Simulation summary

α-cristobalite SiO2(101) with 4.9 single silanols per nm², reaction O-Hf(NEtMe)3* + MeNH2 → O-Hf(NHMe)(NEtMe)2* + HNEtMe (co-reactant's ligand exchange; following O-H* + Hf(NEtMe)4 → O-Hf(NEtMe)3* + HNEtMe; the grafted Hf is bonded to one O and one OH of the surface), 1.63 nm² cell by r2SCAN+rVV10 (remark: not checked against measurements; includes a rearrangement after desorption; other bonds change too) => energy of desorption of the gaseous product -0.49 eV
silicon (100)-(2×1) whose dimers each hold one OH and one hydrogen, with all OH on the same side of the row, etch step (*Si)2(*SiH)Si(OH) + H2O(g) + H2O(g) → (*Si)(*SiH)Si(OH)2 + *SiH + H2O(g) (H2O breaking the Si-Si back bond, with a second H2O as the proton's relay), surface unit cell of 1.18 nm² by ωB97M-V//r2SCAN+rVV10 (remark: not checked against measurements; a better way to the gas may need less) => ΔE_des of the gaseous product 0.57 eV